Computed values

| Formula | Space group | Case | Functional | Remark | Bulk modulus [GPa] |
|---|---|---|---|---|---|
| Hf2VSn | P4/mmm, tetragonal | - | SevenNet-l3i5 (machine-learned potential) | doubtful: it relaxed to a cell whose proportions differ from the given one's by over 8% | 102 |
| Ta4C3P | R-3m, rhombohedral | - | r²SCAN | - | 283 |
| Sc4SnBiTe2 | P2/m | - | MACE-MPA-0 (machine-learned potential) | - | 59 |
| Na5PO4Te | P4/nmm, tetragonal | - | PBEsol | - | 34 |
| Li3NbS3Se | R3m | - | PBEsol | - | 11 |
| In2AlP2As | I4/mmm | - | PET-OMAD-S (machine-learned potential) | - | 81 |
| TiFePd2 | I4/mmm, tetragonal | - | EAM (force field) | - | 154 |
| HfNb2P | Cmcm, orthorhombic | - | MACE-MPA-0 (machine-learned potential) | - | 183 |
| ZrTiFe2Ir2Al2 | P-4m2, tetragonal | - | PET-OMat-S (machine-learned potential) | - | 194 |
| W4AlGeC2 | P-6m2, hexagonal | - | HSEsol | - | 242 |
| Ba2PBr | R-3m | - | PBEsol+D3(BJ) | - | 39 |
| Sr2PtZn3Ga4 | P-4m2 | - | PBEsol | - | 67 |
| Zn2HgS2Te | Cm, monoclinic | on the lattice of Cd2HgS2Te | PBEsol | - | 27 |
| Co2NiAl5 | R-3m | - | MEAM (force field) | - | 114 |
| Be2Ge2P3Sb | C2, monoclinic | - | PET-MAD-S 1.6 (machine-learned potential) | - | 76 |
| CoCu2Al2 | Imm2 | - | PET-OMat-S (machine-learned potential) | - | 129 |
| KCoO2 | P6_3/mmc, hexagonal | - | AM05 | - | 138 |
| Pb5Se7 | C2/m | - | PET-OMat-S (machine-learned potential) | - | 30 |
| CsZnP | P-6m2 | - | PET-MAD-S 1.6 (machine-learned potential) | - | 38 |
| Mn6CN2 | P-31m, trigonal | - | PET-OMat-S (machine-learned potential) | - | 134 |
| AmCl2 | P2_1/c, monoclinic | - | r²SCAN | - | 23 |
| Mn2CuGa | P4/mmm, tetragonal | - | PET-OMat-S (machine-learned potential) | - | 105 |
| CrMn2Pt | Fm-3m, cubic | - | PBEsol | doubtful | 141 |
| Ta3Ni4 | I4/mmm, tetragonal | - | MACE-MPA-0 (machine-learned potential) | - | 171 |